DFT results

crystal; space group; case; theory; remark; highest optical phonon frequency at Γ [1/cm]; observed
Hg2NiPd; P4/mmm, #123; -; PET-OMat-S (machine-learned potential); without LO-TO splitting; 165; -
hcp magnesium metal; P63/mmc, #194; (0001) in-plane biaxial strain of +2%; PET-OMat-S (machine-learned potential); without LO-TO splitting; 247; unstrained Mg (hcp, P63/mmc): highest zone-centre phonon 7.23 THz (290 K, Γ3+ mode, from force-constant fit to measured phonon data)
C22H19NOSe; P1, #1; -; MACE-MPA-0+D3(BJ) (machine-learned potential); without LO-TO splitting; 3159; -
AlCdPd2Sr; I-4m2, #119; -; HSE06; without LO-TO splitting; 209; -
KLaO6Ru2; P4/mmm, #123; -; SevenNet-l3i5 (machine-learned potential); without LO-TO splitting; 583; -
F4Tl2Zn; I4/mmm, #139; -; GGA-PBEsol; without LO-TO splitting; 398; -
GeMgNa2S4; I-42m, #121; -; PET-MAD-S 1.6 (machine-learned potential); without LO-TO splitting; 401; -
Bi6Se5; C2/m, #12; -; r²SCAN; without LO-TO splitting; 135; -
MnNbNi2; I4/mmm, #139; -; MACE-MPA-0 (machine-learned potential); without LO-TO splitting; 249; -
Cs4Rb2SbP; P-6m2; -; N12; without LO-TO splitting; 101; -
GaSn2Ti3Zr3; P-62m, #189; -; GGA-PBEsol; without LO-TO splitting; 293; -
ordered NiGe0.25Si0.75; P4mm, #99; -; r²SCAN; without LO-TO splitting; 393; -
NaSe4Ti; P21/c, #14; (010) in-plane biaxial strain of +3%; GGA-PBEsol; without LO-TO splitting; 328; -
GaLu4Mg3; P4/mmm, #123; -; PET-OMAD-S (machine-learned potential); without LO-TO splitting; 228; -
As2Ga3Sb; I-4m2, #119; -; PET-OMAD-S (machine-learned potential); without LO-TO splitting; 245; -
BaInSn4; Immm; -; MACE-MPA-0 (machine-learned potential); without LO-TO splitting; 126; -
TaO2 (tantalum dioxide); I41/a, #88; -; GGA-PBEsol; without LO-TO splitting; 769; -
SrY3Mg4; P4/mmm; -; HSE06; without LO-TO splitting; 213; -
filled beta-cristobalite-type CsN2Ta; -; -; optB88-vdW; without LO-TO splitting; 1118; -
Os2PuSn2; I4/mmm, #139; -; GGA-PBEsol; without LO-TO splitting; 234; -
VTi2Si2C5; P3m1; -; HSE06; without LO-TO splitting; 824; -
Ag12Al5Sn; P-62m, #189; -; MACE-MPA-0 (machine-learned potential); without LO-TO splitting; 240; -
Co7Mo; Pmmm, #47; -; SevenNet-0 (machine-learned potential); without LO-TO splitting; 290; -
MnNiRhZn; Pmmm, #47; -; SevenNet-0 (machine-learned potential); without LO-TO splitting; 244; -
Rb2Cu2STe; Amm2; -; PET-MAD-S 1.6 (machine-learned potential); without LO-TO splitting; 401; -
Au6InPd; I4/mmm, #139; -; GGA-PBEsol; without LO-TO splitting; 158; -
B1 titanium monocarbide; -; -; GGA-PBEsol; without LO-TO splitting; 539; -
Ga2Mg6Ni; P-62m, #189; -; HSE06; without LO-TO splitting; 262; -
ThCr2Si2-type BaPd2As2; I4/mmm; -; r²SCAN; without LO-TO splitting; 169; -
In2O (indium(I) oxide); -; ultrathin sheet; GGA-PBEsol; "doubtful; without LO-TO splitting"; 247; -
Si5Sn7; Pm, #6; -; GFN1-xTB (tight binding); without LO-TO splitting; 447; -
ordered Sr1.5Ca1.5Si5; C2, #5; -; PET-OMat-S (machine-learned potential); without LO-TO splitting; 401; -